Ba2Ag2CuMgF14 (C2/c)
functional: r2SCAN
energy above hull: 68 meV/atom
cohesive energy: 3.97 eV/atom
density: 5.18 g/cm³